Computed values

crystal & case & functional & remark & result \\
\hline
CuCl (110) surface & ligand transfer Cl* + BBr3 → Br* + BClBr2, which hands Br to a top Cu atom (originally bonded to 3 Cl), 1.60 nm² supercell & rev-vdW-DF2//r2SCAN+rVV10 & not checked against measurements; the whole slab distorted, so it may not be the real surface & adsorption energy of the unreacted molecule (negative = exothermic) -0.46 eV; reaction energy from the separated reactants to the adsorbed products, before desorption -0.03 eV; ΔE$_r$ between separated reactants and separated products, surface in its lowest-lying structure found -0.34 eV \\
Pca2_1 ZrO$_2$ (111) slab in vacuum (6 cation layers) & polar axis c, with 1 × (OH⁻ added on the positive face and H⁺ added on the negative face), doped with 1 La for Zr and 1 interstitial H per 46 Å² cell, dopants in the outermost cation layer at the polarization's negative face & LDA on r2SCAN+rVV10 geometries & not checked against measurements & ΔE$_{sol}$ (host + hexagonal La$_2$O$_3$ + H$_2$O → doped host + monoclinic ZrO$_2$) -1.937 eV per La \\
cubic zinc-blende Al$_{0.67}$Sc$_{0.33}$N with 4.17% of the cations substituted by Mg and 4.17% by Ti & zero external stress, random alloy modelled by one Al$_{28}$Sc$_{16}$Ti$_2$Mg$_2$N$_{48}$ SQS & r2SCAN+rVV10 & not checked against measurements & a-axis length 4.553 angstrom \\
single Co adatom on the Al_0.75Zn_0.25 top layer of Al(111) & - & DFT-PBEsol & not checked against measurements; a lower site may have been missed; the adatom is metastable, as it's lower once it enters or rearranges the surface; functionals disagree on its spin; the added element's arrangement is assumed & lowest hopping diffusion barrier 0.411 eV; E$_a$ (exchange mechanism, adatom with surface atom) 0.299 eV \\